MgYAl(101̄0) slab in P6₃/mmc, 17.4-Å-thick slab by GGA-PBEsol → γ_surf 1.53 J m⁻²
Li₂Cu₂TiS₄(001) slab in I4̄2m, 16.8-Å-thick slab by MACE-MPA-0 (machine-learned potential) → γ_surf 0.37 J m⁻²
Ca₅Pd₄Ag(101) slab in P4/mmm, 13.7-Å-thick slab by GGA-PBEsol → γ_surf 1.23 J m⁻²
LaRhCuZn(112̄0) slab in R3m, 8.5-Å-thick slab by MACE-MPA-0 (machine-learned potential) → γ_surf 0.98 J m⁻²